Calculated properties

When Al₆Cu₄CoRh [#10] is calculated with DFT-LDA, the volume is 13.1 Å³/atom.

We ran DFT (PBE) on CuAg₂NiV₈ [#123] and found that its magnetization M is 0.00 μ_B/atom.

When Ge₂SbGaTe₅ [#156] ((0001) in-plane biaxial strain of +1.6%) is calculated with rev-vdW-DF2, the E_strain is 2.729 meV atom⁻¹ and the average of the two in-plane principal stresses (tension taken as positive) is 0.986 GPa.

We ran DFT (PBE) on Si₄Ge₂CSn [#156] (27% unlike-species pairs, P3m1 ordering) and found that its density of states within about 0.4 eV of the Fermi energy is 0.113 states/eV per atom and its total energy with respect to the P3m1 configuration with 31% unlike-atom pairs is -101.8 meV atom⁻¹.

When CuCl (phase not stated) is measured, the band gap is 3.4 eV (4.2 K, direct). When wurtzite copper monochloride [#186] is calculated with DFT-LDA, the calculated E_g is 0.41 eV.

When MoWS₂Se₂ [#187] ((0001) in-plane biaxial strain of +3%) is calculated with PET-OMat-S+D3(BJ) (machine-learned potential), the E_strain is 24.69 meV atom⁻¹ and the average of the two in-plane principal stresses (tension taken as positive) is 6.807 GPa.

We ran DFT (PBE) on ordered Ba₀.₅Sr₀.₅Si₂ [#164] and found that its unit-cell parameter a is 4.032 Å, its lattice parameter c is 10.45 Å, its crystal density is 3.806 g/cc and its mean nearest-neighbour (NN) spacing is 2.706 Å.

We ran DFT-LDA on LuLiCs₂Cl₆ [#166] (under uniaxial strain of +2.4% in the [112̄0] direction) and found that its electron effective mass m* is 1.18 m_0.